{"formula": "Sr2InNbO6", "sg": "P21/c", "case": "(010) surface, 8.6 Å film", "xc": "r2SCAN+D3(BJ)-ATM", "remark": "doubtful: it includes the strain energy of another functional's geometry", "E_surf [J m⁻²]": 1.42}
{"formula": "Ir2PdNi (11-20)", "sg": "R-3m, #166", "case": "film thickness 4.0 Å", "xc": "vdW-DF-cx", "remark": "doubtful: it includes the strain energy of another functional's geometry", "E_surf [J m⁻²]": 3.27}
{"formula": "CaMg5Cu2 (010)", "sg": "Immm, #71", "case": "film thickness 4.1 Å", "xc": "r2SCAN", "E_surf [J m⁻²]": 0.83}
{"formula": "AuCu5 (100)", "sg": "Cmmm, #65", "case": "film thickness 7.3 Å", "xc": "r2SCAN+SOC", "E_surf [J m⁻²]": 1.63}